Calculated properties

With a collision-limit estimate on ωB97M-V//PBE0-D3(BJ), we obtain for the gas-phase reaction Al(NH2)2(NMe2) → Al(NH2)2 + NMe2 (remark: not checked against measurements) a log10 of an upper bound on the high-pressure rate constant in s⁻¹ (200 °C) of -24.3, a log10 of an upper bound on the high-pressure rate constant in s⁻¹ (300 °C) of -16.8 and a log10 of an upper bound on the high-pressure rate constant in s⁻¹ (400 °C) of -11.5.

With HSE06 on r2SCAN geometries, we obtain for Mn substituting for Zn at a prismatic stacking fault (PSF) on (11-20) in zinc oxide (ZnO) in P63mc (with a shift of 1/2[1-101], charge 0) (remark: not checked against measurements) a segregation energy (on the site nearest the fault plane, negative if bound) of -0.052 eV.

With CCSD(T)//ωB97X-D3(BJ), we obtain for the gas-phase ion-pair formation e⁻ + TiH3(SH) → TiH2(SH)⁺ (rearranged) + H⁻ + e⁻ (remark: not checked against measurements) a thermochemical threshold energy at 0 K of 9.00 eV.

With scalar-relativistic MP2, we obtain for an isolated neutral Be–As atom pair (lowest electronic state found, relative to the separate atoms) (remark: not checked against measurements) an interaction energy (0.8 Å apart) of 65.08 eV, an interaction energy (0.9 Å apart) of 42.79 eV, an interaction energy (1 Å apart) of 28.87 eV, an interaction energy (1.1 Å apart) of 19.51 eV, an interaction energy (1.2 Å apart) of 12.96 eV and an interaction energy (1.3 Å apart) of 8.382 eV.

With HISS + one-dimensional multiphonon theory with HSE06 coupling, we obtain for the point defect C(i) in alpha-quartz silica in P3221 (net spin 0 μB at charge 0 and 1 μB at charge -1) (remark: one vibration describes it poorly; such values missed their lab check badly, and real capture can be far faster) a direct multiphonon capture cross-section at 300 K (electron capture at charge 0) of 9e-20 cm².

Calculations on wurtzite Al0.67Sc0.33N with 2.08% of the anions replaced by As (stress-free, one quasi-random Al32Sc16N47As cell) with r2SCAN+rVV10 yield a mean Born effective charge of As (perpendicular to c) of -1.68 e and a mean Born effective charge of As (along c) of -2.62 e.

Calculations on Ni-doped tetragonal (P42/nmc) HfO2 with Ni on 3.12% of cation sites and compensating vacancies on 1.56% of O sites (stress-free, one quasi-random Hf31NiO63 cell) with HSE06 (remark: not checked against measurements; the tetragonal cell is distorted, and is tetragonal only on average) yield a theoretical band gap (counting any defect levels) of 5.24 eV.

Calculations on the reaction CH2CH(O)CHC* → CHCH(O)CHC* + H* on Ir(111) with optB88-vdW//rev-vdW-DF2 (remark: the same calculation in rev-vdW-DF2 missed its lab check) yield an activation barrier from the adsorbed reactant of 0.86 eV.

Calculations on gaseous RuO2(OH) (name: hydroxodioxoruthenium) with r2SCAN-D4//ωB97X-D3(BJ) (remark: not checked against measurements) yield an adiabatic ionization energy of 9.86 eV, a vertical electron affinity of 2.10 eV, an adiabatic electron affinity of 2.53 eV and an anion vertical detachment energy of 2.67 eV.

Calculations on the gas-phase reaction InMe3(OMe2) → InMe3 + Me2O with PBE0-D3(BJ) (remark: this method missed its lab check) yield a bond dissociation enthalpy at 298 K of 45.4 kJ/mol and a reaction entropy at 298 K and 1 bar of 148 J/(mol K).

Calculations on SiCl3N(C(CH3)(NCH3))(CH3)* → Me-amd* + SiCl3* on the Co/Si-terminated CoSi(100) surface (Me-amd: N,N'-dimethylacetamidinate) with harmonic transition-state theory on rev-vdW-DF2 (remark: this method missed its lab check on barriers; DFT didn't follow the whole path) yield a log10 of the backward rate constant in s⁻¹ (300 °C, per site at unit coverages) of -4.5 and a log10 of the reaction probability per collision from the gas (300 °C) of 0.0.

Calculations on O-doped W(100) (one substitutional dopant, site 4.6 Å below the surface) (O relaxes off the site) with rev-vdW-DF2 yield a height of O above the clean surface's top atoms of -3.25 Å, a displacement of O from the lattice site of 1.40 Å, a distance from O to the nearest W of 2.09 Å, a Bader charge of O of -1.19 e and a largest displacement of a host atom of 0.32 Å.

With ωB97X-D3(BJ), we obtain for gaseous MePO3H2⁺ (doublet, cation of: methylphosphonic acid) a zero-point energy of 1.927 eV.

With RPBE//rev-vdW-DF2, we obtain for Si-terminated CoSi2(111) with an adlayer of NO (1.12 nm² cell) (remark: not checked against measurements) a mean adsorption energy per adsorbate (negative if bound) (0.9 per nm²) of -1.03 eV.

Calculations on the reaction O-H* + SiMe3(NMe2) → O-SiMe3* + HNMe2 (first ligand exchange) on amorphous HfO2 with an areal OH density of 6.7 groups/nm² (1.19 nm² cell) with rev-vdW-DF2//r2SCAN+rVV10 (remark: r2SCAN+rVV10 missed its lab check on barriers; one patch of a glass that a learned potential made; the saddle covers only part of the step) yield an activation barrier (from the adsorbed state) of 0.94 eV, a transition-state energy (relative to the separated reactants) of -0.01 eV, a reverse barrier (from the adsorbed products) of 1.23 eV and an overall barrier (largest rise from any state to a later one, desorption included) of 0.94 eV.

Calculations on the reaction CN* → C* + N* on Al/Ni-terminated NiAl(110) precovered with 10.7 O per nm² (0.94 nm² cell) with harmonic transition-state theory on optB88-vdW//rev-vdW-DF2 (remark: the same calculation in rev-vdW-DF2 missed its lab check on clean surfaces' barriers; the surface itself rearranges) yield a log10 of the forward rate constant in s⁻¹ (200 °C) of -6.7, a log10 of the forward rate constant in s⁻¹ (300 °C) of -3.4, a log10 of the forward rate constant in s⁻¹ (400 °C) of -1.0 and a log10 of the backward rate constant in s⁻¹ (300 °C, per site at unit coverages) of -4.6.

With r2SCAN, we obtain for H interstitial in low-density amorphous InGaZnO4 (4.75 g/cm³) (charge +1, as a hydroxyl whose O is bonded to Zn at 1.92 Å, Zn at 1.99 Å, with the next O 3.11 Å from H) (remark: a learned potential made the glass; this method's wavenumbers just missed their lab check) a harmonic O-H stretch wavenumber of 3827 cm-1, a O-H bond length of 0.961 Å and a Bader charge of H of 0.59 e.

Calculations on SiSiSi adsorbed on Mo(110) with rev-vdW-DF2 yield a shortest bond from adsorbate Si to surface Mo of 2.46 Å and a Si-Si bond length within the adsorbate of 2.43 Å.

With harmonic transition-state theory on r2SCAN+rVV10//rev-vdW-DF2, we obtain for cyclo[C(CHCH2)CHCHCHCH]* → cyclo[C(CHCH)CHCHCHCH]* + H* on Ru(10-11) (remark: the same calculation in rev-vdW-DF2 missed its lab check on barriers) a log10 of the forward rate constant in s⁻¹ (200 °C) of 9.7, a log10 of the forward rate constant in s⁻¹ (300 °C) of 10.3, a log10 of the forward rate constant in s⁻¹ (400 °C) of 10.8 and a log10 of the backward rate constant in s⁻¹ (300 °C, per site at unit coverages) of 6.1.

Calculations on gaseous MeC≡CMe (name: 2-butyne) with binary-encounter-Bethe (BEB) theory on Hartree-Fock orbitals with an ωB97M-V threshold (remark: not checked against measurements) yield a total electron-impact ionization cross section at 10 eV of 0.144 Å², a total electron-impact ionization cross section at 12 eV of 0.772 Å², a total electron-impact ionization cross section at 15 eV of 1.61 Å², a total electron-impact ionization cross section at 20 eV of 3.61 Å², a total electron-impact ionization cross section at 30 eV of 6.69 Å² and a total electron-impact ionization cross section at 50 eV of 9.26 Å².

With B2GP-PLYP-D3(BJ)//ωB97X-D3(BJ), we obtain for the gas-phase ion-pair formation e⁻ + B(iPr)Cl2 → B(iPr)Cl⁺ + Cl⁻ + e⁻ (remark: not checked against measurements) a thermochemical threshold energy at 0 K of 8.06 eV.

Calculations on an unsupported (110) thin film of fluorite-structured CeO2 (Fm-3m) with 8 cation layers (with 1 H2O taken up on each face per 42 Å² cell) with one-shot HSE06 on r2SCAN+rVV10 orbitals and geometries (remark: not checked against measurements; sensitive to the arrangement of H) yield a change in ionisation energy from the bare film (from the bulk band edge, mean of both faces) of 0.87 eV.

Calculations on gaseous Mo(CO)5(PMe3)⁻ (anion of: pentacarbonyl(trimethylphosphine)molybdenum) with ωB97M-V//ωB97X-D3(BJ) (remark: more diffuse functions might bind the anion more; the ion is at best metastable) yield a ground-state spin multiplicity of 2.

Calculations on cubic zinc-blende Al0.75Sc0.25N with 33.3% of the cations substituted by Ga (stress-free, one quasi-random Al20Ga16Sc12N48 cell) with PBEsol (remark: not checked against measurements) yield an energy relative to the wurtzite phase of 70.9 meV per formula unit.

Calculations on the reaction C4H7O2* + H* → nPrCOOH at a full inhibitor layer of butanoic acid (bound by nPrCOOH + OH* → C4H7O2* + H2O; 4.5 per nm²) on a-Al2O3 slab with 7.2 surface OH per nm² (1.11 nm² cell) with transition-state theory on ωB97M-V//r2SCAN+rVV10 (remark: r2SCAN+rVV10 missed its lab check on layers' densities and losses; one patch of a glass that a learned potential made; other bonds change too; the slab has a lower form) yield a Arrhenius activation energy of desorption of the gaseous product (250 °C) of 1.35 eV and a log10 of the rate constant of desorption of the gaseous product in s⁻¹ (250 °C) of 5.9.

Calculations on the aqueous equilibrium [Zn(H2O)6]²⁺ + C2H3N4⁻ ⇌ [Zn(C2H3N4)(H2O)5]⁺ + H2O (ligand, in any protonation state: 3-amino-1,2,4-triazole) with r2SCAN-D4/SMD//B3LYP-D4 with 12 explicit outer waters (remark: the same calculation in ωB97M-V/SMD missed its lab check; the method's mean absolute error on like measurements is 1.9 log units) yield a log10 of the binding constant at 25 °C of 5.6.

Calculations on the reaction CH3* + H* → CH4(g) (recombinative desorption) at two neighbouring top atoms (Ga-CH3 and Ga-H) on otherwise H-covered GaN(0001) (H on three top atoms in four, 1.05 nm² cell) with transition-state theory on RPBE//r2SCAN+rVV10 (remark: r2SCAN+rVV10 missed its lab check on barriers) yield a log10 of the rate constant of crossing the barrier in s⁻¹ (700 °C) of 1.0, a log10 of the rate constant of crossing the barrier in s⁻¹ (900 °C) of 3.1 and a log10 of the rate constant of crossing the barrier in s⁻¹ (1100 °C) of 4.5.

With ωB97M-V without VV10//ωB97X-D3(BJ), we obtain for gaseous Se(SiH3)2 (name: bis(silyl)selenium) a dipole moment of 0.75 D.

With HISS, we obtain for interstitial hydrogen near the interface of SiO2 with Si0.75Ge0.25(001) pseudomorphically strained to Si (8.3 Å into the Si0.75Ge0.25 from interface 1, bonded to 1 Ge + 1 Si at charge +1, bonded to 1 Si at charge -1) (remark: one site in one model; the same calculation in HSE06 missed its lab check) an effective correlation energy U (charge 0) of -0.38 eV.

Calculations on Ti(N(CH3)2)2Cl2 adsorbed on N/Ti-terminated TiN(100) with r2SCAN+rVV10//rev-vdW-DF2 (remark: the same calculation in rev-vdW-DF2 missed its lab check on binding energies) yield a harmonic free energy of adsorption at 10 Pa (200 °C) of -2.10 eV, a harmonic free energy of adsorption at 10 Pa (300 °C) of -1.73 eV and a harmonic free energy of adsorption at 10 Pa (400 °C) of -1.36 eV.

With PBEsol + defect scattering theory, we obtain for off-center P on V's site in VSi2 in P6222 (remark: not checked against measurements; only the initial slope, as a whole at.% may add far less) a residual resistivity in the dilute limit (averaged over directions) of 65.9 μΩ cm per at.%.

Calculations on the reaction [C2H5O]* + Ru(tmm)(CO)3 → [C2H5O]Ru(tmm)(CO)2* + CO (Ru(tmm)(CO)3 = tricarbonyl(trimethylenemethane)ruthenium) at a full inhibitor layer of ethanol (bound by EtOH + OH* → C2H5O* + H2O; 5.6 per nm²) on Cu2O(100) surface bearing 5.6 bridging OH groups per nm², representing the native oxide of copper (1.43 nm² cell, gas at 10 Pa) with transition-state theory on rev-vdW-DF2//r2SCAN+rVV10 (remark: not checked against measurements; from a constrained structure, not a true saddle; the final products' energy is unknown; with estimated vibrations) yield a log10 of the net rate per site in s⁻¹, ignoring competing reactions (150 °C) of -47.0, a log10 of the net rate per site in s⁻¹, ignoring competing reactions (250 °C) of -38.2 and a log10 of the net rate per site in s⁻¹, ignoring competing reactions (350 °C) of -32.1.